Simulation summary

H-terminated Si(111) (one H per top Si atom) with 1.7 HCl per nm² adsorbed, removal of one surface atom as SiH2(g), 1.15 nm² cell by rev-vdW-DF2//r²SCAN+rVV10 (remark: not checked against measurements; a rebuilt layer, which a real surface needn't reach; an upper bound) -> E_removal (easiest site found, any ligands from the surface) 4.04 eV
initially unpassivated copper (111) surface with oxygen adsorbed to an areal density of 4.6 atoms/nm², removal of one surface atom as CuO(g), 0.66 nm² cell by r²SCAN+rVV10 (remark: not checked against measurements; an upper bound) -> E_removal (easiest site found, any ligands from the surface) 5.91 eV
rearranged configuration of clean monoclinic HfO₂(001) after F-for-O substitution (8.5 O nm⁻², 2 F per O), removal of one surface atom as HfF4(g), 1.05 nm² cell by r²SCAN+rVV10 (remark: not checked against measurements; a rebuilt layer, which a real surface needn't reach; an upper bound) -> E_removal (easiest site found, any ligands from the surface) 3.74 eV
Cl-terminated Si₀.₅Ge₀.₅(100)-(2×1) (one Cl per dimer atom) after adsorption of 19.6 O atoms/nm², removal of one surface atom as GeO(g), 1.23 nm² cell by HSE06//r²SCAN+rVV10 (remark: not checked against measurements; a rebuilt layer, which a real surface needn't reach; an upper bound; one random arrangement of the alloy) -> E_removal (easiest site found, any ligands from the surface) 2.57 eV
originally adsorbate-free Ge(100) with buckled dimer rows in p(2×2) order, with 6.3 O nm⁻² added by adsorption, removal of one surface atom as GeO(g), 1.28 nm² cell by RPBE//r²SCAN+rVV10 (remark: not checked against measurements; a rebuilt layer, which a real surface needn't reach; an upper bound) -> E_removal (easiest site found, any ligands from the surface) 1.93 eV
amorphous Al₂O₃ with 2.7 HCl nm⁻² adsorbed on the clean surface, removal of one surface atom as H2O(g), 1.11 nm² cell by HSE06//r²SCAN+rVV10 (remark: not checked against measurements; a rebuilt layer, which a real surface needn't reach; an upper bound; one patch of a glass that a learned potential made) -> E_removal (easiest site found, any ligands from the surface) 2.22 eV